Computed values

According to RPBE + harmonic transition-state theory on rescaled rev-vdW-DF2 geometries and vibrations, H out-diffusion at the Ru(10-10) surface (the most weakly bound atom of an adsorbed layer of 14.4 H atoms/nm² (10 per cell), with the others left on the surface, from its most stable site up to 2.15 Å deep to that on the surface, no tunneling) (remark: not checked against measurements; the saddle leads to a state with another adatom moved) has a log₁₀(k/s⁻¹) at 200 °C of 8.4, a log₁₀(k/s⁻¹) at 300 °C of 9.3 and a log₁₀(k/s⁻¹) at 400 °C of 9.8.
At the transition-state theory on r2SCAN+rVV10 with PBEsol's prefactor level, a single Mg adatom at a close-packed step on the V(110) surface (remark: this method missed its lab check on barriers; the search for paths was incomplete; a saddle lies slightly off the traced path; the program warned about an electronic state) shows a Γ_hop per path for step descent at 25 °C of 2.1e-05 s⁻¹, a Γ_hop per path for step descent at 100 °C of 0.057 s⁻¹, a Γ_hop per path for step descent at 250 °C of 480 s⁻¹ and a Γ_hop per path for step descent at 400 °C of 71000 s⁻¹.
At the HSE06 hybrid DFT level, the point defect F(i) in cubic diindium trioxide (net spin 1 μB at charge 0 and 0 μB at charge -1) shows a (-/0) thermodynamic transition level above the valence band edge of 0.99 eV and a (-/0) thermodynamic transition level below the conduction band edge of 1.61 eV.
At the RPBE on rescaled r2SCAN geometries level, a free-standing 0.45 nm thick (10-11) film of Ti (space group P63/mmc) (4 atomic layers, both faces Ti-terminated and cut 0.37 Å above the next layer) (remark: this method missed its lab check on elements' work functions) shows a work function of 3.78 eV.
According to GGA-PBEsol, Si diffusion along the coincidence interface of Cu(111) with Si-terminated 3C-SiC(111) (matched at 13:9 surface cells, rotated by 13.9°, SiC strained by -1.4% and -1.4%) (remark: the same calculation in r2SCAN missed its lab check; an idealized interface) has an energy of substitutional Si relative to the lowest-energy Si configuration there of 0.00 eV, an energy of the Si_Cu–v_Cu pair above the most favourable Si configuration there of 1.10 eV and an E(Si interstitial or interstitialcy) − E(most stable Si state there) of 2.15 eV.
According to DD-PBE0 on HSE06 geometries, the point defect Rh(Zn) in wurtzite zinc monoxide (charge +2, spin 1/2, about Cs symmetry, nucleus: Zn with 4 O at 1.94 to 2.00 Å, 3.4 Å from the atom with the most spin, mean of 2 alike) (remark: the isotropic part lacks core polarization) has an isotropic hyperfine coupling constant of ⁶⁷Zn of 3.25 MHz and an axial hyperfine parameter b(⁶⁷Zn) (where A∥ = a + 2b) of 1.38 MHz.
At the r2SCAN ΔSCF on r2SCAN+rVV10 geometries level, a C atom (in C6H17HfN2O; bonded to 3 H and N; one of 2 alike) of the adsorbed product of the step O-Hf(NEtMe)3* + H2O → O-Hf(NEtMe)2(OH)* + HNEtMe (earlier: Hf(NEtMe)4 binds at O-H and loses NEtMe as HNEtMe) on amorphous HfO2 surface at a coverage of 6.7 OH per nm² (coverage 0.84 per nm²) (remark: its lab check passed, but had no case like this; one small patch, and a learned potential made the glass; the product may have lower forms) shows a C 1s core-level binding energy (CLBE, from the surface's pre-adsorption vacuum level, aligned to one measured peak) of 289.64 eV.
At the r2SCAN+rVV10 level, antipolar orthorhombic (Pbca) HfO2 with uncompensated vacancies on 3.12% of the O sites (clamped to the polar phase's (111) plane at 0% biaxial strain, in its own lowest orientation, Hf32O62 cell) (remark: not checked against measurements) shows an energy difference from the polar Pca2_1 film, E − E_film(Pca2_1) of -19.3 meV per formula unit.